- trigonal N3 Ti2 Y1 in P-3m1, at the lattice parameters of YHf2N3: vdW-DF2 electronic density of states near the Fermi level (within about 0.2 eV) 0.450 states/eV per atom
- Ti4GaSnN2 in P-6m2, on the lattice of Zr4GaSnN2: r²SCAN+SOC electronic density of states near the Fermi level (within about 0.2 eV) 0.692 states/eV per atom
- orthorhombic As3 S1 Sc4 in Cmmm: MS-B86bl electronic density of states near the Fermi level (within about 0.2 eV) 0.231 states/eV per atom
- V2WRh in P4/mmm: DFT-r2SCAN electronic density of states near the Fermi level (within about 0.2 eV) 1.062 states/eV per atom, Drude plasma energy ħω_p averaged over directions 4.244 eV, basal-plane Drude plasma energy ħω_p 4.407 eV, c-axis unscreened plasma energy 3.899 eV, ρ × λ (directional average) 8.506 10⁻¹⁶ Ω m², product of resistivity and electron mean free path in the ab plane 7.880 10⁻¹⁶ Ω m²
- orthorhombic Al5 Ir1 in Pmmm, +0.8% biaxial strain parallel to (010): DFT-PBEsol electronic density of states near the Fermi level (within about 0.2 eV) 0.360 states/eV per atom, strain energy 1.245 meV atom⁻¹, mean in-plane stress (negative in compression) 1.539 GPa
- Sr2CuO3 in Immm, +2.4% biaxial strain in the (001) plane, other dimensions held: HSE12 electronic density of states near the Fermi level (within about 0.2 eV) 0.080 states/eV per atom, strain energy 11.10 meV atom⁻¹, mean in-plane stress (negative in compression) 4.831 GPa
- tetragonal Ru1 Zn2 Zr3 in P4/mmm: DFT-HSE06 electronic density of states near the Fermi level (within about 0.2 eV) 0.205 states/eV per atom, polycrystalline shear modulus in the Voigt-Reuss-Hill approximation 66.99 GPa, modulus of elasticity (Hill average) 172.5 GPa, c11 233.8 GPa, c12 89.65 GPa, c13 101.7 GPa
- orthorhombic Au3 Pt1 in Pmmm: TPSS electronic density of states near the Fermi level (within about 0.2 eV) 0.384 states/eV per atom, mean carrier speed at the Fermi energy 7.538 10⁵ m/s
- tetragonal Ag1 La1 Mg1 in I4/mmm: DFT-HSE06 electronic density of states near the Fermi level (within about 0.2 eV) 0.760 states/eV per atom
- Ta2W4Mo in R-3m, +0.8% uniaxial strain along [0001]: BEEF-vdW electronic density of states near the Fermi level (within about 0.2 eV) 0.392 states/eV per atom, strain energy 0.819 meV atom⁻¹, uniaxial stress σ (positive in tension) 2.005 GPa
- monoclinic As1 Bi1 Sb2 Sc4 in P2/m: r²SCAN+rVV10+SOC electronic density of states near the Fermi level (within about 0.2 eV) 0.157 states/eV per atom
- tetragonal Fe4 V1 in I4/mmm: DFT-PBEsol (remark: doubtful) electronic density of states near the Fermi level (within about 0.2 eV) 0.718 states/eV per atom, spin polarization near the Fermi level 24.65 %, polycrystalline shear modulus in the Voigt-Reuss-Hill approximation 99.61 GPa, modulus of elasticity (Hill average) 258.3 GPa, c11 323.7 GPa, c12 168.4 GPa
- tetragonal Fe2 Mn2 Ni1 in I4mm, +1% axial strain along [001] at fixed cross-section: DFT-PBEsol (remark: doubtful) electronic density of states near the Fermi level (within about 0.2 eV) 1.039 states/eV per atom, spin polarization near the Fermi level 24.93 %, largest local magnetic moment (spin contribution) 2.330 μ_B, strain energy 1.044 meV atom⁻¹, uniaxial stress σ (positive in tension) 3.156 GPa
- trigonal C1 Mo3 N3 Zr1 in P3m1, at the lattice parameters of TiMo3CN3: AM05 electronic density of states near the Fermi level (within about 0.2 eV) 0.370 states/eV per atom
- rhombohedral Ca1 P2 Zr1 in R-3m: DFT-PBEsol electronic density of states near the Fermi level (within about 0.2 eV) 0.162 states/eV per atom, mean carrier speed at the Fermi energy 6.074 10⁵ m/s, polycrystalline shear modulus in the Voigt-Reuss-Hill approximation 55.83 GPa, modulus of elasticity (Hill average) 138.0 GPa, c11 159.5 GPa, c12 42.96 GPa
- orthorhombic In1 Nb3 in Cmcm: LAK electronic density of states near the Fermi level (within about 0.2 eV) 0.615 states/eV per atom
- triclinic Au1 Cl6 Zr1 in P-1, -1% biaxial strain parallel to (010): r²SCAN+D3(BJ) electronic density of states near the Fermi level (within about 0.2 eV) 0.566 states/eV per atom, strain energy 1.160 meV atom⁻¹, mean in-plane stress (negative in compression) -0.744 GPa
- tetragonal Mg2 Ni1 Sc2 in I4/mmm: DFT (LDA) electronic density of states near the Fermi level (within about 0.2 eV) 0.560 states/eV per atom
- Ge2Se in Cmcm, at 2 GPa: LAK electronic density of states near the Fermi level (within about 0.2 eV) 0.011 states/eV per atom
- tetragonal Ga1 Mo1 Sb1 in I4mm, at the lattice parameters of MoAlSb: r²SCAN+D3(BJ)+SOC electronic density of states near the Fermi level (within about 0.2 eV) 0.117 states/eV per atom
- orthorhombic B2 La1 Ru2 in Fddd: optB88-vdW electronic density of states near the Fermi level (within about 0.2 eV) 0.439 states/eV per atom
- ZrTiAl6 in P4/mmm: DFT-r2SCAN (remark: doubtful) electronic density of states near the Fermi level (within about 0.2 eV) 0.525 states/eV per atom
- tetragonal Ga1 In1 Mn2 in P4/mmm, at the lattice parameters of Ti2InGa: DFT (LDA) electronic density of states near the Fermi level (within about 0.2 eV) 0.707 states/eV per atom, mean carrier speed at the Fermi energy 3.225 10⁵ m/s, spin polarization near the Fermi level -22.23 %, largest local magnetic moment (spin contribution) 2.915 μ_B
- hexagonal Ga2 Hf1 Ni4 Y1 in P-6m2: DFT-HSE06 electronic density of states near the Fermi level (within about 0.2 eV) 0.531 states/eV per atom
- hexagonal B1 Pt3 in P6322: OFR2 electronic density of states near the Fermi level (within about 0.2 eV) 0.361 states/eV per atom
- tetragonal Au3 Ga2 Zn1 in P4/mmm, at the lattice parameters of Ir3ZnGa2: HSE12s electronic density of states near the Fermi level (within about 0.2 eV) 0.163 states/eV per atom
- hexagonal C2 Ga1 Sb1 Sc4 in P-6m2, at the lattice parameters of Sc4SnC2Sb: r²SCAN-L electronic density of states near the Fermi level (within about 0.2 eV) 0.297 states/eV per atom
- tetragonal Ge4 Ni2 Ti1 Zr1 in P4mm, P = 10 GPa: SCAN electronic density of states near the Fermi level (within about 0.2 eV) 0.634 states/eV per atom
- CdCuSb2 in Amm2, on the lattice of AuCuSb2: DFT-PBEsol electronic density of states near the Fermi level (within about 0.2 eV) 0.318 states/eV per atom, mean carrier speed at the Fermi energy 10.38 10⁵ m/s, Drude plasma energy ħω_p averaged over directions 6.869 eV, ρ × λ (directional average) 12.45 10⁻¹⁶ Ω m²
- rhombohedral Al4 B1 Sb5 in R3m: TASK electronic density of states near the Fermi level (within about 0.2 eV) 0.023 states/eV per atom
- tetragonal In3 Os1 Sc2 in P4/mmm: LDA (VWN) electronic density of states near the Fermi level (within about 0.2 eV) 0.527 states/eV per atom
- Ta2C in P-31m: rVV10 electronic density of states near the Fermi level (within about 0.2 eV) 0.368 states/eV per atom